Calculated properties

the dissociative (e,2e) reaction of gas-phase HfF2Cl leading to neutral HfF2 and the Cl⁺ ion was studied in r2SCAN-D4//ωB97X-D3(BJ) (remark: not checked against measurements; the spin-orbit correction may lower a closed shell slightly too much), where its 0 K thermochemical limit for the reaction equals 18.40 eV.

Within PBEsol on HSE06 geometries, interstitial C in α-Al2O3 (R-3c) (charge +3, spin 1/2, about C1 symmetry) (remark: a lower, rearranged state exists) is found to have a total aluminum spin population of 0.04 electrons, a total carbon spin population of 0.60 electrons and a total oxygen spin population of 0.36 electrons.

the bond scission of adsorbed CHNH that gives CH* and NH* on the Si-terminated (110) surface of Mo3Si was studied in optB88-vdW//rev-vdW-DF2 (remark: the same calculation in rev-vdW-DF2 missed its lab check), where its barrier height from the adsorbed reactant to the transition state equals 0.94 eV.

Ru(cyclo[CH2CHCHCHCHCH])(CO)3 on Ru(10-15) was studied in rev-vdW-DF2 (remark: this method missed its lab check), where its ΔE_form (ref. Ru(s), CH4(g), H2O(g), H2(g)) equals 7.40 eV.

Within PBEsol + Boltzmann transport with a constant mean free path, BaMo3Se3 (P6_3/m) (r2SCAN-relaxed structure) (remark: the same calculation in r2SCAN missed its lab check; the mean Hall coefficient's sign depends on the scattering that is assumed; may not be converged; so anisotropic that a polycrystal's value can lie far from the mean) is found to have a normal Hall coefficient at 295 K (low field along a, negative for n-type conduction) of -6.12 ×10⁻¹⁰ m³/C, an ordinary Hall resistivity per unit field ρH/B at 295 K for weak B along c (negative for electron-like conduction) of 2.33 ×10⁻¹⁰ m³/C and an orientation-averaged normal Hall coefficient at 295 K (low field, negative for n-type conduction) of -3.30 ×10⁻¹⁰ m³/C.

Within r2SCAN+rVV10, the band of the bend of GeH bonded to Ge and two Si (2 modes per cell) at the reacting site after the step PH3(g) → PH2* + H* (at the two atoms of one dimer (bare Ge and bare Ge)) on clean Si(001)-(2×1) surface (cell area 2.4 nm²) (remark: not checked against measurements; this method's intensities are noisy on Si and Ge, and weak ones by twofold or more; the product may have lower forms) is found to have an absolute IR intensity A per cell (E-field perpendicular to the surface) of 0.5 km/mol.

the gas-phase reaction RhCp(C4H6) → RhCp + butadiene (C4H6: butadiene) was studied in a collision-limit estimate on CCSD(T)//PBE0-D3(BJ) (remark: not checked against measurements), where its maximum possible log10 k∞ at 200 °C, k∞ in s⁻¹ equals -18.4, its maximum possible log10 k∞ at 300 °C, k∞ in s⁻¹ equals -11.7 and its maximum possible log10 k∞ at 400 °C, k∞ in s⁻¹ equals -6.9.

the gas-phase reaction Mo(PhEt)(CO)3 → Mo(PhEt)(CO)2 + CO (PhEt: ethylbenzene) was studied in r2SCAN-D4//PBE0-D3(BJ) (remark: this method missed its lab check), where its bond dissociation enthalpy at 298 K equals 244.1 kJ mol⁻¹.

Dichlorobis(cyclopentadienyl)hafnium adsorbed on a full inhibitor layer of acetylacetone (enol) (bound by Hacac + OH* → C5H7O2* + H2O; 3.3 per nm²), less one molecule per cell, on a-HfO2 (6.7 OH/nm²) (1.19 nm² supercell) was studied in optB88-vdW//r2SCAN+rVV10 (remark: not checked against measurements; one patch of a glass that a learned potential made), where its non-dissociative adsorption energy (negative if bound) equals -0.85 eV.

Within HSE06 hybrid DFT, N_i in zinc blende boron nitride (charge +1, spin 1, about D2d symmetry, nucleus: B with 4 N at 1.56 to 1.59 Å, 3.85 Å from the atom with the most spin, mean of 4 alike) is found to have a boron-11 quadrupole coupling constant (QCC) of 0.36 MHz, an asymmetry parameter η of 0.25 and a N↑ − N↓ in the atom's Voronoi cell of 0.000 electrons.

Within CCSD(T)//PBE0-D3(BJ), the gas-phase reaction Si2Cl6 + HF → Si(SiCl3)FCl2 + HCl is found to have an enthalpy change of the reaction at 298 K of -44.5 kJ mol⁻¹.

Si2Cl6 adsorbed on the Si-terminated TiSi(210) surface (b < c < a) was studied in rev-vdW-DF2 (remark: this method missed its lab check), where its adsorbate binding energy (negative = attractive) equals -0.99 eV and its E_f [HCl(g)/SiH4(g)/H2(g) reference] equals -5.74 eV.

the gas-phase dissociation GaCl2(OiPr)⁺ → GaCl(OiPr)⁺ + Cl was studied in ωB97M-V//ωB97X-D3(BJ) (remark: not checked against measurements; the ion is at best metastable), where its ΔE of dissociation at 0 K equals 2.01 eV.

Within harmonic transition-state theory on optB88-vdW//rev-vdW-DF2, scission of CH3CH2CH2* into CH3CH2CH* and H* on the (100) face of the δ phase of Ni2Si terminated by Ni (axes b < a < c) (remark: the same calculation in rev-vdW-DF2 missed its lab check on barriers) is found to have a log10 of the forward rate coefficient in s⁻¹ at 200 °C of 7.5, a log10 of the forward rate coefficient in s⁻¹ at 300 °C of 8.5, a log10 of the forward rate coefficient in s⁻¹ at 400 °C of 9.2 and a log10 of the site-normalized backward rate constant in s⁻¹ at unit coverages, 300 °C of 10.2.

adsorbed SiO on Al-terminated RuAl(100) was studied in optB88-vdW//rev-vdW-DF2 (remark: the same calculation in rev-vdW-DF2 missed its lab check on binding energies), where its ΔG of adsorption at 200 °C and a pressure of 10 Pa, harmonic adsorbate model equals -1.27 eV, its ΔG of adsorption at 300 °C and a pressure of 10 Pa, harmonic adsorbate model equals -1.02 eV and its ΔG of adsorption at 400 °C and a pressure of 10 Pa, harmonic adsorbate model equals -0.77 eV.

interstitial C at the Σ5 (310)[001] symmetric tilt grain boundary in θ-CuAl2 (one solute atom per 0.91 nm²) was studied in RPBE (remark: not checked against measurements), where its change in Griffith work of interfacial separation per solute atom (Rice-Wang, negative if embrittling), solute kept at the site where cleavage finds it equals -0.24 eV.

one N atom replacing one O atom in amorphous In-Ga oxide (In:Ga atomic ratio 2:1) (O site with Ga–O = 1.90 Å and In–O = 2.03, 2.18 Å before defect formation) was studied in r2SCAN meta-GGA (remark: a learned potential made the glass; not checked against measurements, and a related check on crystals missed; one site in one model), where its energy change on filling the oxygen vacancy from ½N2 (charge 0 before and -1 after, Fermi level at the conduction band edge, negative if favourable) equals 1.49 eV and its energy change on filling the oxygen vacancy from ½N2 (charge +2 before and -1 after, Fermi level at the conduction band edge, negative if favourable) equals 2.17 eV.

strontium-doped Hf0.5Zr0.5O2 in the polar Pca2_1 phase, Sr on 6.25% of cation sites with compensating V_O on 3.12% of O sites ((001) film, 0% biaxial strain, Hf15Zr15Sr2O62 SQS cell, single domain, axis 1 = long axis, axis 3 ∥ P (fluorite reference)) was studied in r2SCAN+rVV10 (remark: not checked against measurements), where its piezoelectric tensor element e33 equals -1.47 C m⁻², its piezoelectric tensor element e31 equals -1.22 C m⁻², its piezoelectric tensor element e32 equals -1.85 C m⁻², its piezoelectric tensor element e15 equals -0.27 C m⁻² and its piezoelectric tensor element e24 equals 0.53 C m⁻².

Within HSE06 hybrid DFT, an O vacancy with added 2 F near the interface of amorphous Al2O3 on amorphous InGaZn4O7 (6.4 Å into the amorphous InGaZn4O7 from interface 1) (remark: one site in one model; shallow levels aren't counted) is found to have a charge state stable throughout the band gap of amorphous InGaZn4O7 of 0.00 e.

Within HSE06 (relaxed in HSE06), one N atom replacing one O atom in amorphous In-Ga oxide (In:Ga atomic ratio 1:5) (at an O site with original Ga–O bond lengths of 1.80, 1.85 and 1.95 Å) (remark: a learned potential made the glass; not checked against measurements, and a related check on crystals missed; one site in one model) is found to have an energy change on filling the oxygen vacancy from ½N2 (charge 0 before and -1 after, Fermi level at the conduction band edge, negative if favourable) of 0.27 eV and an energy change on filling the oxygen vacancy from ½N2 (charge +2 before and -1 after, Fermi level at the conduction band edge, negative if favourable) of -1.73 eV.

the gas-phase abstraction WH2Cp2 + H → WHCp2 + H2 was studied in transition-state theory with Eckart tunneling on PBE0-D3(BJ)//ωB97X-D3(BJ) (remark: not checked against measurements; in ωB97M-V at 300 °C it's limited by collisions, so only an upper bound; overstated, as the saddle lies below the reactants; strong spin-orbit coupling is left out), where its log10 k_HPL at 100 °C (k in cm³/molecule/s) equals -8.7, its log10 k_HPL at 200 °C (k in cm³/molecule/s) equals -8.6, its log10 k_HPL at 300 °C (k in cm³/molecule/s) equals -8.6 and its log10 k_HPL at 400 °C (k in cm³/molecule/s) equals -8.5.

Within r2SCAN + defect scattering theory, Si_Rh in RhSi (rhodium silicide) (P2_13) (remark: not checked against measurements; only the initial slope, as a whole at.% may add far less; may not be converged with the cell's size) is found to have a specific residual resistivity (dilute limit) of 786 μΩ cm per at.%.

The reaction O-H* + HfCl4 → O-HfCl3* + HCl on (0001) surface of β-Si3N4 with 6.0 OH and 6.0 NH groups per square nanometre (lateral cell area 1.50 nm², under 10 Pa of gas) was studied in transition-state theory on rev-vdW-DF2//r2SCAN+rVV10 (remark: not checked against measurements; the slab has a lower form), where its Ea for desorption of the gaseous product (Arrhenius, 250 °C) equals 0.27 eV and its log10 of the desorption rate constant of the gaseous product in s⁻¹ at 250 °C equals 12.1.

A Cl atom (bonded to 2 Zr of the surface) of reacted SiH2Cl2 (split into ClH2Si (on O and Zr) and Cl (on Zr)) on bare monoclinic ZrO2(-111) (coverage 0.75 per nm²) was studied in PBEsol ΔSCF on r2SCAN+rVV10 geometries (remark: not checked against measurements; other products may be lower), where its Cl 2p3/2 BE shift (reference: Cl attached to Si in SiH2Cl2 vapor) equals -3.08 eV.

the gas-phase dissociative ionization e⁻ + GeCl3(SMe) → GeCl3 + SMe⁺ + 2 e⁻ was studied in ωB97M-V//ωB97X-D3(BJ) (remark: not checked against measurements), where its 0 K thermochemical limit for the reaction equals 12.22 eV.

Ta-doped 2H-WS2 (P63/mmc) with 3.12% of W sites substituted (5.7×10²⁰ cm⁻³) (layered bulk, neutral dopants in a periodic supercell, undoped r2SCAN+rVV10 lattice parameters, without SOC) was studied in TASK on r2SCAN+rVV10 geometries (remark: not checked against measurements), where its energy of the conduction valley at 0.25 of the way from K to H relative to the band edge (undoped host) equals 0.022 eV and its change on doping in the energy of the conduction valley at 0.25 of the way from K to H relative to the band edge equals 0.020 eV.

F_O in anatase (titanium dioxide) (charge +1, atom: O with 3 Ti at 1.82 to 2.03 Å, 3.8 Å from the defect) was studied in r2SCAN ΔSCF (remark: such values missed their lab check), where its O 1s core-level binding energy shift from the defect-free crystal equals 0.39 eV, its initial-state component of the oxygen 1s XPS chemical shift, referenced to the defect-free host equals 0.32 eV and its final-state contribution to the O 1s core-level shift relative to the perfect crystal equals 0.07 eV.

the reaction cyclo[CH(SiCl)CHCHCHCH]* → (Cp)* + SiCl* on Ru/Si-terminated CsCl-type RuSi(110) was studied in rev-vdW-DF2 (remark: not checked against measurements), where its ΔrE for separately adsorbed species equals 0.47 eV.

A Ga atom (bonded to 4 O; 3.35 Å from the defect) at an O vacancy holding one H (charge +1; as H on metal; the missing O was bonded to 4 Zn; nearest metals Zn at 1.9 Å, Zn at 2.1 Å, Zn at 2.4 Å, Zn at 2.8 Å and Zn at 2.9 Å) in amorphous In-Ga-Zn oxide (In:Ga:Zn = 1:1:4) was studied in r2SCAN meta-GGA (remark: such values missed their lab check; a learned potential made the glass), where its NQCC C_Q for Ga-71 equals 15.0 MHz and its electric field gradient asymmetry parameter equals 0.87.

Within rev-vdW-DF2, the reaction C2H2* → 2 CH* on Si-terminated C49-TiSi2(021) (axes a < c < b) (remark: not checked against measurements) is found to have a ΔrE for separately adsorbed species of -0.75 eV.

Within HSE06 on r2SCAN geometries, an O atom (bonded to 1 In and 3 Zn; 3.96 Å from the defect) at interstitial H (charge +1; as a hydroxyl; nearest metals Zn at 2.3 Å, Zn at 2.4 Å, In at 2.4 Å, Zn at 2.4 Å and In at 2.8 Å) in amorphous In-Zn oxide (In:Zn = 1:2) (remark: such values missed their lab check; a learned potential made the glass) is found to have a nuclear quadrupole coupling constant C_Q of ¹⁷O of -2.54 MHz.

Ti(OMe)4 adsorbed on amorphous SiO2 with 4.1 OH per nm² (coverage 0.69 per nm², intact) was studied in rev-vdW-DF2//r2SCAN+rVV10 (remark: the same calculation in r2SCAN+rVV10 missed its lab check; one small patch, and a learned potential made the glass; counts from the monomer, though the vapour can be largely dimers; the surface is metastable, as it has a lower form), where its electronic adsorption energy ΔE_ads, exothermic negative equals -1.22 eV.